Within r2SCAN+rVV10, F₆Ga₂MoNa [Fm3̄m] is found to have a largest single-site spin moment (m_max) of 1.934 μB.

AgFe2IO6 [R3] was studied in r2SCAN meta-GGA, where its largest single-site spin moment (m_max) equals 3.876 μB.

Within r2SCAN meta-GGA, K2RbErI6 [R3] is found to have a largest single-site spin moment (m_max) of 2.943 μB.

M'-type GdO₄Ta was studied in HSE06 hybrid DFT, where its largest single-site spin moment (m_max) equals 6.940 μB.

Within DFT-LDA, CrAs2 [Pnnm] (remark: not the ground state) is found to have a largest single-site spin moment (m_max) of 1.793 μB.

AgCuF₆ [R3̄] (+2.4% (112̄0) biaxial strain) was studied in PBEsol+U (remark: doubtful: a missing or small moment may come from starting with too little spin, or none), where its largest single-site spin moment (m_max) equals 0.001 μB.

Within GGA-PBEsol, LiLu₂O₆Ru [P2₁/c] is found to have a largest single-site spin moment (m_max) of 1.892 μB.

Within N12, Eu₂FeH₆ [Fm3̄m] (+0.5% (001) biaxial strain) is found to have a largest single-site spin moment (m_max) of 6.661 μB, an elastic strain energy of 0.123 meV per atom and a mean biaxial stress (tension positive) of 0.689 GPa.

Within r2SCAN+rVV10, I₄MgV [R3̄m] (+1.2% axial strain in the [112̄0] direction) is found to have a largest single-site spin moment (m_max) of 2.821 μB.

Within WC, CuF₆Ge [P1̄] (-0.5% (001) biaxial strain) is found to have a largest single-site spin moment (m_max) of 0.721 μB.

Within r2SCAN meta-GGA, Ge₂I₆V [C2/m] is found to have a largest single-site spin moment (m_max) of 2.648 μB.

Within HSE06 hybrid DFT, FeLa₂O₆Zn [R3̄] (pressurized to 5 GPa) is found to have a largest single-site spin moment (m_max) of 1.874 μB.